We ran r2SCAN meta-GGA on LaIr (R-3m, No. 166) (using the LaCo cell parameters) and found that its density of states within about 0.2 eV of the Fermi level is 0.620 states/eV per atom and its mean Fermi velocity is 3.503 10⁵ m/s.